DFT results

Calculations on Sb replacing Mo (Sb_Mo) in NbMoS2Se2 [P-6m2] (1 in every 4 substituted) with SevenNet-0 (machine-learned potential) (remark: doubtful: it includes the strain energy of another functional's geometry) yield a substitutional energy of 2.70 eV.

With GGA-PBEsol, we obtain for Ba replacing Y (Ba_Y) in matlockite-type yttrium oxide chloride (1 in every 8 substituted) (remark: doubtful: it includes the strain energy of another functional's geometry) a substitutional energy of 4.48 eV.